According to r2SCAN, the Pt interstitial in alpha-CaF<sub>2</sub> (remark: this charge state isn't settled) has a Bader charge of the Pt atom (defect charge +2) of 1.14 e.
According to HSE06 ΔSCF on r²SCAN+rVV10 geometries, a W atom (in Cl3W; bonded to 3 Cl, and to 4 Si of the surface) of reacted WCl5 (split into Cl3W (on Si) and 2 × Cl (on Si)) on bare Si(100), with buckled dimers (p(2×2)) (coverage 0.85 per nm²) (remark: its lab check passed, but had no case like this; its calibration, in a metal, may not carry over; other products may be lower; less sure, as electrons probably drifted into a level that the hole pulls down; about the mean of a spin-split line; less sure for a transition metal in a compound) has a core-level W 4f7/2 binding energy (from the vacuum level of the adsorbate-free surface, calibrated to one measured line) of 37.59 eV.